Simulation summary

Calculations on tetragonal Si₃Ge (112) [diamond structure (110)] on an orthorhombic ZnGeN₂ (010) substrate with r2SCAN+rVV10 with HSE06 band edges yield a valence-band offset (Si₃Ge minus ZnGeN₂) of 1.96 eV and a conduction-band offset (Si₃Ge minus ZnGeN₂) of -0.481 eV.
Calculations on trigonal MgCl₂ (0001) deposited on hexagonal Li₃N (101̄0) with r2SCAN+rVV10 yield an interface separation energy of 0.157 J/m2, a shortest film–substrate distance of 2.71 angstrom and an interfacial dipole energy of -0.304 eV.
With r2SCAN+rVV10 with HSE06 band edges, we obtain for cubic Sc₂O₃ (100) on a rhombohedral NaTlO₂ (101̄4) substrate a valence-band offset (Sc₂O₃ minus NaTlO₂) of -0.580 eV and a conduction-band offset (Sc₂O₃ minus NaTlO₂) of 3.28 eV.
With r2SCAN+rVV10 with HSE06 band edges, we obtain for orthorhombic Ba₂ZnBi₂ (010) on a tetragonal CuAlSe₂ (101) substrate a valence-band offset (Ba₂ZnBi₂ minus CuAlSe₂) of 1.73 eV and a conduction-band offset (Ba₂ZnBi₂ minus CuAlSe₂) of -0.543 eV.
With HSE06 + spin-orbit coupling, we obtain for the In₀.₆₈₇₅Ga₀.₃₁₂₅As/In₀.₅₆₂₅Al₀.₄₃₇₅As₀.₂₅P₀.₇₅ interface, (001) orientation, at the in-plane lattice constant of InP a conduction-band offset (In₀.₅₆₂₅Al₀.₄₃₇₅As₀.₂₅P₀.₇₅ minus In₀.₆₈₇₅Ga₀.₃₁₂₅As) of 0.863 eV, a valence-band offset (In₀.₆₈₇₅Ga₀.₃₁₂₅As minus In₀.₅₆₂₅Al₀.₄₃₇₅As₀.₂₅P₀.₇₅) of 0.500 eV, a calculated band gap E_g of In₀.₆₈₇₅Ga₀.₃₁₂₅As of 0.477 eV and a calculated band gap E_g of In₀.₅₆₂₅Al₀.₄₃₇₅As₀.₂₅P₀.₇₅ of 1.84 eV.
Calculations on cubic SrF₂ (111) deposited on rhombohedral Bi₂Se₃ (0001) with r2SCAN+rVV10 yield an interface separation energy of 0.284 J/m2, a shortest film–substrate distance of 3.41 angstrom and an interfacial dipole energy of 0.290 eV.
With r2SCAN+rVV10 with HSE06 band edges, we obtain for a PtTeS/MoO₃ van der Waals heterostructure (remark: unreliable, as it has next to no gap) a conduction-band offset (PtTeS minus MoO₃) of 0.849 eV.
Calculations on HfSi on a Si (111) substrate with r2SCAN with HSE06 band edges yield a barrier height Φ_Bn of 0.187 eV and a barrier height Φ_Bp of 0.932 eV. Measurements on HfSi on Si find a Schottky barrier for electrons of 0.53 eV.
With r2SCAN+rVV10, we obtain for orthorhombic BaSiN₂ (010) deposited on orthorhombic AlGaN₂ (100) [wurtzite (11-20)] an interface separation energy of 0.615 J/m2, a shortest film–substrate distance of 2.24 angstrom and an interfacial dipole energy of -2.90 eV.
Calculations on P213 RhSi(110) on Fd-3m Si(110) with r2SCAN+rVV10 (remark: this method failed a lab check: work of separation) yield an interface separation energy of 2.50 J/m2.
Calculations on a HfS₃/MgAl₂Se₄ van der Waals heterostructure with HSE06 with r2SCAN's spin-orbit shift yield a calculated band gap E_g of MgAl₂Se₄ of 2.10 eV and a calculated band gap E_g of HfS₃ of 1.94 eV.
With r2SCAN+rVV10, we obtain for tetragonal Cu₂CdGeSe₄ (001) deposited on cubic ZnSe (100) an interface separation energy of 1.03 J/m2, a shortest film–substrate distance of 2.37 angstrom and an interfacial dipole energy of -0.627 eV.
With r2SCAN+rVV10, we obtain for Pm-3m PrB6(111) on P-62m NaO(0001) a shortest film–substrate distance of 1.49 angstrom and an interfacial dipole energy of 1.93 eV.
With r2SCAN+rVV10 with HSE06 band edges, we obtain for the cubic Na (100)/cubic KH (100) interface (remark: this method failed a lab check: a barrier's change between two metals on one substrate) a barrier height Φ_Bn of 1.02 eV and a barrier height Φ_Bp of 3.48 eV.
Calculations on the orthorhombic Co₂Si (001)/orthorhombic LaYO₃ (001) interface with r2SCAN+rVV10 with HSE06 band edges (remark: this method failed a lab check: a barrier's change between two metals on one substrate) yield a barrier height Φ_Bn of 2.74 eV and a barrier height Φ_Bp of 3.61 eV.
With r2SCAN+rVV10, we obtain for orthorhombic PtSi (011) deposited on tetragonal K₂HgO₂ (110) (remark: this method failed a lab check: work of separation) an interface separation energy of 2.16 J/m2.
With r2SCAN+rVV10, we obtain for cubic NbN (100) deposited on cubic ScAl₃ (100) an interface separation energy of 1.77 J/m2, a shortest film–substrate distance of 2.21 angstrom and a CPD of -0.554 eV.
With r2SCAN+rVV10, we obtain for Cmcm SrSn(001) on P21/c NdCuS2(001) a shortest film–substrate distance of 2.55 angstrom and an interfacial dipole energy of -0.681 eV.
With r2SCAN+rVV10 with HSE06 band edges, we obtain for a film of CuPd (110) on SrHfO₃ (001) (orthorhombic perovskite type) a barrier height Φ_Bn of 2.53 eV.
With r2SCAN+rVV10, we obtain for tetragonal Sn (101) deposited on hexagonal Pd₂Ge (101̄0), fit 2 an interface separation energy of 2.09 J/m2, a shortest film–substrate distance of 2.65 angstrom and a CPD of -0.467 eV.
With r2SCAN+rVV10, we obtain for cubic Pt (111) deposited on cubic La (111), fit 3 an interface separation energy of 4.55 J/m2, a shortest film–substrate distance of 2.64 angstrom and a CPD of 2.45 eV.
Calculations on tetragonal Cu₂CdGeSe₄ (001) deposited on trigonal Te (101̄0) with r2SCAN+rVV10 yield an interface separation energy of 0.348 J/m2, a shortest film–substrate distance of 2.59 angstrom and an interfacial dipole energy of 0.400 eV.
Calculations on Fm-3m HfB12(110) on Fd-3m Ti2C(110), fit 2 with r2SCAN+rVV10 yield an interface separation energy of 5.14 J/m2, a shortest film–substrate distance of 2.06 angstrom and a CPD of 1.57 eV.
With r2SCAN+rVV10 with HSE06 band edges, we obtain for tetragonal AlGaAs₂ (001) [zincblende (100)] on a cubic PrN (100) substrate (remark: 4f levels left out) a valence-band offset (AlGaAs₂ minus PrN) of 0.372 eV and a conduction-band offset (AlGaAs₂ minus PrN) of 1.70 eV.
With r2SCAN meta-GGA, we obtain for a CdMg electrode on a-HfO₂ (remark: a learned potential made the glass; this method failed a lab check: effective work function on HfO₂) an effective work function of 3.26 eV.
With r2SCAN+rVV10 with HSE06 band edges, we obtain for orthorhombic ScAlO₃ (001) on a cubic LiCl (100) substrate a valence-band offset (ScAlO₃ minus LiCl) of 0.820 eV and a conduction-band offset (ScAlO₃ minus LiCl) of -0.538 eV.
With r2SCAN+rVV10, we obtain for cubic Th (100) deposited on cubic C (100) (remark: this method failed a lab check: work of separation) an interface separation energy of 4.66 J/m2.
With r2SCAN+rVV10 with HSE06 band edges, we obtain for the hexagonal ZrB₂ (0001)/orthorhombic YFeO₃ (110) interface (remark: this method failed a lab check: a barrier's change between two metals on one substrate) a barrier height Φ_Bn of 1.04 eV and a barrier height Φ_Bp of 2.59 eV.
Calculations on trigonal HfSe₂ (0001) on a hexagonal BaAgSb (0001) substrate with r2SCAN+rVV10 with HSE06 band edges yield a valence-band offset (HfSe₂ minus BaAgSb) of -1.00 eV and a conduction-band offset (HfSe₂ minus BaAgSb) of -0.361 eV.
With r2SCAN+rVV10 with HSE06 band edges, we obtain for the trigonal PtSe₂ (0001)/orthorhombic AlTaO₄ (010) interface (remark: this method failed a lab check: a barrier's change between two metals on one substrate) a barrier height Φ_Bn of 2.72 eV and a barrier height Φ_Bp of 2.27 eV.
Calculations on Cd on an InGaP₂ (001) substrate with r2SCAN with HSE06 band edges (remark: this method failed a lab check: a barrier's change between two contacts on one III–V crystal; this method failed a lab check: a barrier's change between two nitrides or other such compounds on Si or Ge) yield a barrier height Φ_Bn of 1.27 eV and a barrier height Φ_Bp of 0.462 eV.
Calculations on Pnma Ni2Ge(100) on R-3m KLaO2(10-14) with r2SCAN+rVV10 yield a shortest film–substrate distance of 1.92 angstrom and an interfacial dipole energy of 2.50 eV.